Calculated properties

rhombohedral SnO (No. 148) by optB86b-vdW => magnetization M 0.0 Bohr magnetons per atom
tetragonal CaCuN (No. 123) by r2SCAN+rVV10 => magnetization M 0.0 Bohr magnetons per atom
hexagonal Ba$_2$PtAlSi$_2$ (No. 187) by r²SCAN => magnetization M 0.0 Bohr magnetons per atom
IrIn4I (P4/nbm) by r²SCAN => magnetization M 0.0 Bohr magnetons per atom
Ni6SbTe2 (I4mm) by r²SCAN => magnetization M 0.0 Bohr magnetons per atom
monoclinic La$_2$Br$_2$Cl (No. 12) by r2SCAN+rVV10 => magnetization M 0.0 Bohr magnetons per atom
YMnAl (R-3m) by r²SCAN (remark: the magnetic order is undecided) => magnetization M 0.0 Bohr magnetons per atom
SnNb3S6 (P6322) by r2SCAN+rVV10 => magnetization M 0.0 Bohr magnetons per atom
monoclinic HgIBr (No. 11) by r2SCAN+D4 => magnetization M 0.0 Bohr magnetons per atom
rhombohedral Ra$_2$LaTaO$_6$ (No. 146) by r2SCANh => magnetization M 0.0 Bohr magnetons per atom
triclinic SiI$_2$ClF$_5$ (No. 1) by r2SCAN+D4 => magnetization M 0.0 Bohr magnetons per atom
tetragonal V$_2$As (No. 129) by PBEsol => magnetization M 0.0 Bohr magnetons per atom